With r2SCAN with HSE06 band edges, we obtain for the point defect H_{i} in monoclinic MgSiAsP (Cc, monoclinic) a transition level (+/−) above E_v of 1.26 eV and a transition level (+/−) below E_c of 0.60 eV. With r²SCAN, we obtain for rhombohedral dilead trioxide (0001) (R-3, rhombohedral) (top layer Pb, then 3 O) a displacement of surface lead atoms away from the middle of the slab of -0.04 Å. Calculations on an isolated Al impurity in orthorhombic MnFe6Ga6 (Immm, orthorhombic) with r²SCAN (remark: it replaces Ga; with a chemical potential of -0.14 eV for the replaced atom) yield a solution energy relative to the elemental solute of -0.34 eV. Calculations on monoclinic Os4Al13 (7 1 -2) (C2/m, monoclinic) (top layer Os4Al13, then Os4Al13) with r²SCAN yield a displacement of surface osmium atoms away from the middle of the slab of -0.17 Å. Calculations on the (001) surface of Dy2NiSn6 (Cmmm) (ending in half a plane of Dy2Sn2 over NiSn4) with r²SCAN yield a mean of the two principal surface stresses (tension positive) of 0.7 N/m. With r²SCAN, we obtain for rhombohedral Ba3Sc4O9 (0001) (R-3, rhombohedral) (top layer Sc, then 3 O, from the bulk band edges) a CBM depth below vacuum of -1.73 eV. With r2SCAN with HSE06 band edges, we obtain for interstitial O in MgTa2O6 (Pbcn) a donor level (+/0) above E_v of 1.55 eV, a donor level (+/0) below E_c of 4.21 eV, a transition level (0/2−) above E_v of 3.04 eV and a transition level (0/2−) below E_c of 2.72 eV. Calculations on cubic Ag3TaTe4 (1 1 0) (P-43m, cubic) (top layer a half-occupied layer of Ag2Te2, then AgTaTe2, from the bulk band edges) with r2SCAN+rVV10 yield an E_vac − E_VBM of 4.57 eV. Calculations on a statistically disordered mixed crystal of GaxFe1−xP (x = 0.75) (F-43m, cubic) with r²SCAN yield a mixing energy of 37.7 meV per atom, an interaction parameter Ω of 0.403 eV per shared site, a mass density of 4.03 g/cm3 and a volume expansion relative to Vegard's rule of 3.5 %. Calculations on orthorhombic ordered Ba0.25Sr0.25Ca0.5S (Imma, orthorhombic) with r2SCAN+rVV10 yield a computed band-gap energy of 2.50 eV. With r²SCAN, we obtain for tetragonal TiSn2O4 (1 0 0) (P4_2/mbc, tetragonal) (top layer Sn (out of SnO2), then 2 O (out of SnO2) and Sn) a computed surface bandgap E_g of 1.22 eV. Calculations on Heusler Ni2HfAl (1 1 0) (top layer Ni2HfAl, then Ni2HfAl) with r²SCAN yield a work function of 4.10 eV. Calculations on the point defect N_{O} in paracelsian-type SrGa2Si2O8 (site multiplicity 4, Wyckoff letter e, coordinates 0.27 0.64 0.01) with r2SCAN with HSE06 band edges yield a ZPL for capture of a valence-band hole (initial charge state -1) of 3.09 eV, a Franck-Condon shift d_FC for capture of a hole by a center of charge -1 of 1.48 eV, a mean phonon energy E_ph for capture of a hole by the -1 charge state of 62 meV, a classical barrier ΔE_b for non-radiative hole capture in the -1 charge state of 0.44 eV, an emission maximum assuming radiative hole capture by a center of charge -1 of 1.62 eV and an emission FWHM at 300 K for hole capture in charge state -1 of 0.78 eV. With r2SCAN+rVV10, we obtain for rhombohedral BaCaPdAl (R3m, rhombohedral) a net spin moment of 0.19 μB/atom. With r²SCAN, we obtain for monoclinic AgMnS2 (0 0 1) (C2/m, monoclinic) (top layer S, then Mn and, on the other side, top layer Ag, then S) an average surface formation energy of 0.76 J m-2 and a mean tensile surface stress averaged over in-plane directions of 1.3 N/m. With r²SCAN, we obtain for hexagonal chromium(III) nitride (10-11) (P-6m2, hexagonal) (top layer N, then Cr and, on the other side, top layer Cr, then N) an average surface formation energy of 1.74 J m-2 and a mean tensile surface stress averaged over in-plane directions of 4.1 N/m. With HSE, we obtain for the point defect N_{i} in trigonal Sm2O2(CN2) (P-3m1, trigonal) (remark: further charges may be stable; 4f levels left out) an acceptor level (0/−) above E_v of 2.40 eV, an acceptor level (0/−) below E_c of 2.65 eV, a double acceptor level (−/2−) above E_v of 3.48 eV, a double acceptor level (−/2−) below E_c of 1.57 eV, a triple acceptor level (2−/3−) above E_v of 3.52 eV and a triple acceptor level (2−/3−) below E_c of 1.53 eV. Calculations on tetragonal Sr2Cu2ZnO2S2 (1 0 1) (I4/mmm, tetragonal) (top layer a half-occupied layer of ZnO, then S, from the bulk band edges) with r²SCAN yield a CBM depth below vacuum of 2.83 eV. With r2SCAN+rVV10, we obtain for monoclinic LiUBr4 (C2/m, monoclinic) an area-normalized exfoliation energy of 10.6 meV/Å^2, an exfoliation energy E_exf of 52 meV per atom, an exfoliation energy relative to a lower-energy bulk stacking of 11.2 meV/Å^2 and a monolayer ionization energy of 4.81 eV. With r²SCAN, we obtain for orthorhombic LiMgAsO4 (0 1 0) (Pnma, orthorhombic) (top layer a half-occupied layer of Li, then O) a surface energy σ of 0.85 J m-2. Calculations on tetragonal CsCd4As3 (0 0 1) (P4/mmm, tetragonal) (top layer a half-occupied layer of Cs, then As, from the bulk band edges) with HSE yield an E_vac − E_VBM of 2.12 eV. With r2SCAN with HSE06 band edges, we obtain for the point defect Mg_{Cu} in monoclinic LiCuCO3 (P2_1/c, monoclinic) (optimal growth conditions for forming the defect) (remark: further charges may be stable) a defect formation energy of the +1 charge state for E_F at the valence band edge of 1.40 eV, a defect formation energy of the 0 charge state for E_F at the valence band edge of 3.66 eV and a defect formation energy of the -1 charge state for E_F at the valence band edge of 5.76 eV. Calculations on the point defect H_{i} in orthorhombic Cu2CdSiTe2Se2 (Fmm2, orthorhombic) (optimal growth conditions for forming the defect) with r2SCAN+rVV10 with HSE06 band edges yield a defect formation energy of the +1 charge state for E_F at the valence band edge of 1.25 eV and a defect formation energy of the -1 charge state for E_F at the valence band edge of 2.26 eV. Calculations on the (1 0 -1) surface of monoclinic Na(H3PO4)(HSO4) (P2_1, monoclinic) (top layer NaHO, then O, from the bulk band edges) with r2SCAN+rVV10 yield an E_vac − E_VBM of 7.80 eV. With r2SCAN with HSE06 band edges, we obtain for O vacancy in BiO2 (C2/c) (site 8f at 0.09 0.08 0.98) (remark: further charges may be stable) a ZPL for capture of a valence-band hole (initial charge state 0) of 1.36 eV, a Franck-Condon shift d_FC for capture of a hole by a center of charge 0 of 0.57 eV, a mean phonon energy E_ph for capture of a hole by the 0 charge state of 41 meV, a lower-bound estimate of the Huang–Rhys parameter S for hole trapping in charge state 0 of 14.0, a classical barrier ΔE_b for non-radiative hole capture in the 0 charge state of 0.27 eV and an emission maximum assuming radiative hole capture by a center of charge 0 of 0.78 eV. Calculations on a statistically disordered mixed crystal of CuAl(Te1−xSx)2 (x = 0.375) (I-42d, tetragonal) with HSE yield a computed band-gap energy of 2.03 eV. Calculations on an isolated Cu impurity in cubic Ti7TaN8 (Fm-3m, cubic) with r²SCAN (remark: it replaces Ta) yield an E_sol at the solubility limit of 1.22 eV and a solute relaxation volume of -2.0 Å³ per solute atom. With r2SCAN with HSE06 band edges, we obtain for interstitial Bi in SrBi2O6 (P-31m) (remark: further charges may be stable) an unpaired electron count at charge +3 of 0.00, an unpaired electron count at charge +2 of 1 and an unpaired electron count at charge +1 of 0.00. Calculations on the point defect V_{P} in monoclinic barium hexaselenodiphosphate(IV) (P2_1/c, monoclinic) (optimal growth conditions for forming the defect) with r2SCAN+rVV10 with HSE06 band edges yield a formation energy (E_F = E_g/2) of 1.48 eV. Calculations on HfGe2O6 (C2/c) with r²SCAN yield a formation enthalpy of -2.43 eV atom⁻¹. Calculations on the point defect N_{i} in tetragonal aluminium nitride (P4_2/mnm, tetragonal) (optimal growth conditions for forming the defect) with r2SCAN with HSE06 band edges yield a defect formation energy of the -3 charge state for E_F at the valence band edge of 17.01 eV. Calculations on orthorhombic Mg2CdS3 (1 3 2) (Fdd2, orthorhombic) (top layer Mg2CdS3, then Mg2CdS3, from the bulk band edges) with r²SCAN yield a CBM depth below vacuum of 3.58 eV.